Simulation summary

[rev-vdW-DF2] Rb2NaGaAs2 [#49]: density ρ = 3.90 g/cm³, E_hull (compound itself excluded from the hull) = -71 meV atom⁻¹
[r2SCAN] BiThTaO6 [#7], no spin: density ρ = 9.51 g/cm³, E_coh = 6.66 eV per atom
[PBE] K2LiSbS3 [#9]: density ρ = 2.51 g/cm³, E_hull (compound itself excluded from the hull) = 53 meV atom⁻¹, E_coh = 3.13 eV per atom
[PBE] ZrB (zirconium monoboride) [#62]: density ρ = 6.25 g/cm³, E_hull (compound itself excluded from the hull) = 69 meV atom⁻¹, E_coh = 6.92 eV per atom, N(EF) = 0.69 per eV per atom; vs measured: ZrB (NaCl type, Fm-3m): density = 6.5 g/cm³
[r²SCAN+rVV10] BaNiSi [#129]: density ρ = 4.68 g/cm³, E_hull (compound itself excluded from the hull) = 16 meV atom⁻¹, E_coh = 4.50 eV per atom, N(EF) = 0.52 per eV per atom
[r²SCAN+rVV10] Ca2ThI6 [P-3m1]: density ρ = 5.15 g/cm³, E_hull (compound itself excluded from the hull) = 32 meV atom⁻¹, E_coh = 3.78 eV per atom
[rev-vdW-DF2] SmOBr [P4/nmm]: density ρ = 6.63 g/cm³, E_hull (compound itself excluded from the hull) = -126 meV atom⁻¹; vs measured: density = 6.616 g/cm³
[r2SCAN] HgGa4P4Se [R3m]: density ρ = 5.23 g/cm³, E_hull (compound itself excluded from the hull) = 29 meV atom⁻¹, E_coh = 3.23 eV per atom
[rev-vdW-DF2] Cs2Se (cesium selenide) [#194]: density ρ = 4.74 g/cm³, E_hull (compound itself excluded from the hull) = 26 meV atom⁻¹; vs measured: Cs2Se (phase not stated): density = 4.39 g/cm³ (pycnometric)
[r2SCAN] NaGeB3 [#63]: density ρ = 3.41 g/cm³, E_hull (compound itself excluded from the hull) = -14 meV atom⁻¹, E_coh = 4.84 eV per atom
[PBE] Ta3IrB3 [#63]: density ρ = 15.30 g/cm³, E_hull (compound itself excluded from the hull) = 42 meV atom⁻¹, E_coh = 7.95 eV per atom, N(EF) = 0.25 per eV per atom
[r2SCAN] Ti2MnFeCo4 [#123], no spin: density ρ = 8.16 g/cm³, E_coh = 4.39 eV per atom, N(EF) = 1.337 per eV per atom